DFT results

[optB88-vdW//rev-vdW-DF2] the reaction O2* → 2 O* on Ru(10-15) precovered with 0.6 cymene per nm², 1.69 nm² cell, cymene: p-cymene (remark: the same calculation in rev-vdW-DF2 missed its lab check on clean surfaces' barriers; the search may have missed a lower arrangement of the layer; the clean surface's value is doubtful; the clean surface's cell may differ in width): change in apparent activation energy relative to the clean surface, both measured from the gas phase = -0.08 eV
[RPBE//rev-vdW-DF2] the reaction H2O2* → OOH* + H* on Mo(110) precovered with 1.8 CH2CHCHCH2 per nm², 1.12 nm² cell (remark: the layer has a lower arrangement that the search missed; only an estimate, as no saddle converged; a reactant or product has no intact minimum; the clean surface's value is doubtful): change in apparent activation energy relative to the clean surface, both measured from the gas phase = 0.48 eV